Q: What does r²SCAN give for orthorhombic AgKBr₃ (Pnma, No. 62)?
A: The volume is 30.5 Å³/atom.

Q: What does r²SCAN give for LiSb(BO3)2 (P63/m)?
A: The calculated density is 4.06 g/cm³, the energy above the lowest-energy combination of other phases is 33 meV atom⁻¹ and the atomisation energy per atom is 5.54 eV atom⁻¹.

Task: estimate the r²SCAN+U+rVV10 result for tetragonal MnCuK₂Cl₆ (P4/mnc, No. 128).
Answer: computed min. direct gap 0.49 eV

Q: What does r²SCAN give for trigonal HfMoO₇Te (P3, No. 143)?
A: The electronic dielectric constant is 3.30.